{"compound": "MgO (magnesium oxide)", "system": "diffusion of interstitial manganese, path: the lowest for long-range travel, charge +2", "method": "PBEsol", "remark": "a rival form or path lies close; the supercell may bias an open shell's anisotropy; not checked against measurements", "dE_m/dε for in-plane biaxial strain, (001) plane (ε > 0 in tension, min. over orientations) [meV/%]": -279, "maximum ∂E_m/∂ε_biax over orientations, (001) plane, tensile strain positive [meV/%]": 132, "minimum strain derivative of the migration barrier over orientations, uniaxial stress along [110] (tensile strain positive) [meV/%]": -151, "highest change in migration barrier per unit tensile strain over all orientations, uniaxial stress along [110] [meV/%]": 62}
{"compound": "argutite (germanium dioxide)", "system": "diffusion of interstitial molybdenum, path: the lowest for long-range travel along one line, charge +2", "method": "PBEsol", "remark": "a rival form or path lies close; the supercell may bias an open shell's anisotropy; not checked against measurements", "∂E_m/∂ε_biax in the (001) plane, tensile strain positive [meV/%]": -83, "minimum strain derivative of the migration barrier over orientations, uniaxial stress along [100] (tensile strain positive) [meV/%]": -52, "highest change in migration barrier per unit tensile strain over all orientations, uniaxial stress along [100] [meV/%]": 11}
{"compound": "cubic calcium fluoride", "system": "diffusion of interstitial cobalt, path: the lowest for long-range travel, charge +1", "method": "PBEsol", "remark": "the supercell may bias an open shell's anisotropy; not checked against measurements", "dE_m/dε for in-plane biaxial strain, (001) plane (ε > 0 in tension, min. over orientations) [meV/%]": -121, "maximum ∂E_m/∂ε_biax over orientations, (001) plane, tensile strain positive [meV/%]": -87, "minimum strain derivative of the migration barrier over orientations, uniaxial stress along [110] (tensile strain positive) [meV/%]": -105, "highest change in migration barrier per unit tensile strain over all orientations, uniaxial stress along [110] [meV/%]": 60}